Formula; System; Method; Remark; Result
adsorbed ZrCl4 on θ-phase TaN(0001) with every next-layer N site taken by NH; adsorbed as the whole molecule, 1.12 per square nanometre; r²SCAN+rVV10; an idealized termination; "shortest bond from adsorbate Zr to surface N 2.30 Å; shortest hydrogen bond (N-H···Cl, from the surface's H to the acceptor) 2.27 Å; largest change in Zr-Cl bond length on adsorption 0.169 Å"
Zr(NMe2)4 adsorbed on bare TiN(100); coverage 0.86 per nm², intact; rev-vdW-DF2; -; shortest bond from adsorbate Zr to surface N 2.35 Å